- orthorhombic ZnSb, (010) facet, film thickness 7.7 Å: PBEsol electron affinity (EA) 3.98 eV
- CuCrS2 (R3m), neutral Cu-on-Cr antisite, 28-atom cell, from the pure elements: r²SCAN (remark: doubtful: it includes the strain energy of another functional's geometry) formation enthalpy 2.37 eV
- Sc$_5$AlN$_6$ (P2/m), substitutional O impurity at the N site (site 3 of 4), 1/12 substitution: PBE computed largest energy gap near the Fermi level 0.353 eV, computed ε(lowest unoccupied) − ε(highest occupied) 0.000 eV
- w-BN (P6$_3$mc), (11$\bar{2}$0) facet, film thickness 7.7 Å: non-SCC DFTB+LJ (tight binding) surface energy 1.46 J/m²
- InGaAsSb (P3m1), neutral missing Ga atom (next to 4 As), 32-atom host supercell: SCAN (remark: doubtful: the moment doesn't fit the electron count, so bands are partly filled on this k-mesh) total spin magnetic moment of the cell 0.778 Bohr magnetons, max. atomic spin moment m$_s$ 0.185 Bohr magnetons
- hcp Pd: AM05 (remark: doubtful) electronic density of states near the Fermi level (within about 0.4 eV) 1.691 states/eV per atom
- Ga$_4$AlP$_2$Sb$_3$ (P1): PBE cell volume per atom 26.0 Å³ per atom
- Hf$_4$Co$_7$Ge$_6$ (Im$\bar{3}$m), neutral missing Hf atom, 34-atom cell, chemical potentials of the pure elements: PET-OMat-S (machine-learned potential) formation enthalpy 2.86 eV
- MgZnO2 (P-4m2): PBEsol cell volume per atom 11.8 Å³ per atom
- ordered Ta$_{0.5}$Nb$_{0.5}$P (Imm2), (100) facet, film thickness 6.7 Å: PBE work function φ 4.67 eV
- Cd$_2$V$_2$O$_7$ (C2/m), (110) facet, film thickness 5.5 Å: PBE surface energy 0.37 J/m²
- TiSn$_3$S$_7$Se (Cm), neutral missing Sn atom (next to 6 S), 24-atom host supercell: PBEsol0 computed largest energy gap near the Fermi level 2.152 eV, computed ε(lowest unoccupied) − ε(highest occupied) 2.152 eV
- HfSSe, two-dimensional (2D) nanosheet: PBE (remark: doubtful) electron affinity (EA) 5.08 eV
- AuIn2Sn2 (Fmm2), (010) surface, 4.9 Å film: PBEsol work function φ 4.25 eV
- TiMo$_4$ (Fmmm), (010) facet, film thickness 4.5 Å: PBE surface energy 2.56 J/m²
- MgS (P63mc): r2SCAN+rVV10 computed E$_g$^dir 3.964 eV